[DFT-r2SCAN] Mg2K3F7 in No. 139: effective mass of holes in the a–b plane = 9.1 m₀, effective hole mass along the crystallographic c axis = 8.9 m₀
[DFT-r2SCAN] LiSc(CN2)2 in Pbcn: conduction-band effective mass along a = 0.92 m₀, electron effective mass along [001] = 5.8 m₀, conduction-band effective mass along b = 5.9 m₀
[r²SCAN+rVV10] AgInSnTe4 in I-4: convex hull distance ΔE_hull = 5 meV per atom, cohesion energy = 3.03 eV per atom, crystallographic density D_x = 5.93 g cm⁻³, formation energy E_f calculated with spin–orbit coupling (SOC) = -0.264 eV per atom
[r²SCAN+rVV10] Cr2HgO7 in No. 145: Pugh ratio (K/G) = 2.57, longitudinal sound velocity = 3.41 km/s, transverse sound velocity = 1.72 km/s, average sound velocity = 1.93 km/s, Debye temperature T_D = 241 K, theoretical minimum κ_L = 0.67 W/(m K)
[DFT-r2SCAN] NbBa2Li3N4 in No. 15: electron effective mass at 8° from the normal to the bc plane = 1.1 m₀, conduction-band effective mass along b = 2.2 m₀, effective mass of electrons at an angle of 8° to the crystallographic c axis = 2.6 m₀
[r²SCAN+rVV10] NaH2I in No. 59: d_NN(H–H) = 0.74 angstrom, d_NN(Na–I) = 3.15 angstrom
[DFT-r2SCAN] Al5Ni2Ca in No. 71: real part of the dielectric constant at a wavelength of 633 nm = 1.1, optical dielectric constant (imaginary part, 633 nm) = 19
[DFT-r2SCAN] Zn2Pd2LaCa in No. 164: EFG tensor eigenvalue V_zz for Zn = 8.42 ×10²¹ V/m², asymmetry parameter η of the Zn EFG tensor = 0.00, absolute value of the nuclear quadrupole coupling constant of zinc = 24.8 MHz, highest Zn NQR frequency = 7.45 MHz